Calculated properties

| formula | symmetry | system | expt. | theory | remark | result |
|---|---|---|---|---|---|---|
| ε-TaN | P-62m | neutral N vacancy (V(N)), 36-atom host supercell | - | GGA-PBE | - | density of electronic states g(E) within roughly 0.4 eV on either side of the Fermi level 0.193 states/eV per atom |
| (10-10)-oriented trigonal Hf2ZrC3 surface | P-3m1 | 8.5 Å thin film | - | GGA-PBEsol | - | WF 3.91 eV |
| BaLaGaO4 | I4mm | (100) surface, 9.9 Å film | - | PBE0@PBE | - | CBM depth below vacuum 1.70 eV |
| monoclinic W2MoSi3Ge3 | C2 | - | - | PET-MAD-S 1.6 (machine-learned potential) | - | atomic volume 14.1 Å³ per atom |
| tetragonal HfZr3Si4S4 | I4mm | - | - | GGA-PBEsol | - | ρ 5.813 g/cm³; mean nearest-neighbour (NN) spacing 2.582 Å; unit-cell parameter a 4.959 Å; length of lattice vector c 16.09 Å; mean nearest-neighbour (NN) distance of zirconium for a coordination number of 9 2.726 Å; mean nearest-neighbour (NN) distance of hafnium for a coordination number of 9 2.718 Å |
| orthorhombic AlF3 | Cmcm | neutral F vacancy (V(F)) (site 4 of 4), F-rich case, periodic cell with 24 atoms | - | SevenNet-l3i5 (machine-learned potential) | - | formation energy 6.79 eV |
| (11-20)-oriented WC-type NbN surface | P-6m2 | 10.4 Å thin film | NbN (phase not stated): work function 3.92 eV | GGA-PBE | - | WF 4.07 eV |
| rhombohedral GeSb2Te4 | R3m | substitutional B impurity at the Ge site (B(Ge)), substituted fraction x = 1/4 | - | rev-vdW-DF2 | - | unit-cell parameter a 4.270 Å; length of lattice vector c 41.41 Å; mean distance between the dopant and its 3 nearest neighbours 2.218 Å; relative change in volume per atom 0.004 % |
| hcp Ni | P63/mmc | - | Ni (fcc, Fm-3m): ordered moment 0.6 μB (for Ni, 0 K, neutron diffraction) | GGA-PBE | - | density of electronic states g(E) within roughly 0.2 eV on either side of the Fermi level 2.056 states/eV per atom; mean Fermi velocity ⟨v_F⟩ 1.946 10⁵ m/s; electron spin polarization in an energy window around E_F -83.31 %; largest on-site spin moment 0.692 μB |
| triclinic TiGeSi2N4O2 | P1 | - | - | LDA | doubtful: it includes the strain energy of another functional's geometry | formation energy referenced to the P21 phases of GeSiN2O and TiSiN2O 15.83 meV per atom |
| (0001)-oriented α-quartz SiO2 surface | P3221 | 9.1 Å thin film | SiO2 (quartz, P3121): mean surface energy 0.78 J/m² (powder) | PBE+D4 | doubtful: it includes the strain energy of another functional's geometry | surface energy per unit area 2.31 J/m² |
| monoclinic InGa3AlAs5 | Cm | neutral Ga vacancy (V(Ga)) (site 3 of 3), 30-atom host supercell | - | GGA-PBE | doubtful | net magnetic moment of the simulation cell (spin only) 0.996 μB |
| orthorhombic InAuSn8 | C222 | - | - | LDA | - | atomic volume 25.6 Å³ per atom |
| awaruite (Ni3Fe) | - | - | saturation moment per atom 1.22 μB (single crystal, 300 K, atomically ordered, volume magnetization) | LDA | - | magnetic moment per atom 1.17 μB/atom |
| (010)-oriented orthorhombic SnGeO4 surface | Cmmm | 6.6 Å thin film | - | GGA-PBEsol | - | CBM depth below vacuum 6.38 eV |
| (001)-oriented cubic SnOS surface | P213 | 5.7 Å thin film | - | LDA | - | surface energy per unit area 0.54 J/m² |
| (11-20)-oriented hexagonal SrFCl surface | P63/mmc | 6.2 Å thin film | - | PBE+D3 | doubtful: it includes the strain energy of another functional's geometry | surface energy per unit area 0.80 J/m² |
| NiAs-type NiTe | P63/mmc | (11-20) surface, 9.9 Å film | - | GGA-PBEsol | - | WF 4.64 eV |
| BiSb3Te6 | Cm | neutral Te vacancy (site 2 of 6), 30-atom cell | - | PBEsol+D3(BJ) | - | theoretical energy gap between occupied and unoccupied states 0.099 eV |
| (100)-oriented monoclinic NbAs2 surface | C2/m | 4.0 Å thin film | - | LDA | - | density of electronic states g(E) within roughly 0.2 eV on either side of the Fermi level 0.729 states/eV per atom |
| (11-20)-oriented rhombohedral Pb5S4Se surface | R-3m | 8.4 Å thin film | - | GGA-PBE | - | ionisation energy 4.52 eV |
| (010)-oriented orthorhombic TiRuO4 surface | Cmmm | 6.6 Å thin film | - | MACE-MPA-0 (machine-learned potential) | - | surface energy per unit area 0.34 J/m² |
| (100)-oriented rutile VO2 surface | - | 6.9 Å thin film | - | GGA-PBE | - | density of electronic states g(E) within roughly 0.2 eV on either side of the Fermi level 0.412 states/eV per atom; electron spin polarization in an energy window around E_F 95.66 %; largest on-site spin moment 1.486 μB |
| KSbO2 | C2/c | (001) surface, 9.2 Å film | - | PBE+D3(BJ) | - | theoretical E_g (direct) 2.001 eV |
| trigonal VSe2 | P-3m1 | substitutional As impurity at the Se site (As(Se)), substituted fraction x = 1/18 | - | PBE+D3(BJ) | - | substitution energy 0.97 eV |
| orthorhombic NiGe | Pnma | (010) surface, 5.1 Å film | - | LDA | - | density of electronic states g(E) within roughly 0.4 eV on either side of the Fermi level 0.527 states/eV per atom |
| (11-20)-oriented trigonal Ag2CuAl surface | P3m1 | 5.7 Å thin film | - | EAM (force field) | - | surface energy per unit area 1.21 J/m² |
| rhombohedral InGaO3 | R3c | - | InGaO3 (β-Ga2O3 type, C2/m): band gap 3.3 eV (approximate) | LAK | - | theoretical widest DOS gap near the Fermi level E_F 2.696 eV; theoretical energy gap between occupied and unoccupied states 2.696 eV |
| LaRu2P2 | I4/mmm | Sr substituting for La, 1 in 5 | - | r²SCAN | - | unit-cell parameter a 4.027 Å; length of lattice vector c 11.02 Å; mean distance between the dopant and its 16 nearest neighbours 3.347 Å; relative change in volume per atom 0.614 % |
| (110)-oriented chalcopyrite-type ZnGeP2 surface | - | 9.7 Å thin film | ZnGeP2 (I-42d): electron affinity 3.5 eV | optB86b-vdW | - | CBM depth below vacuum 4.73 eV |
| rhombohedral PdPtSTe | R3m | - | - | r²SCAN+D3(BJ) | - | formation energy from the elements -0.29 eV/atom |
| (100)-oriented monoclinic YSc5N6 surface | C2/m | 20.6 Å thin film | - | r²SCAN | - | ionisation energy 3.97 eV |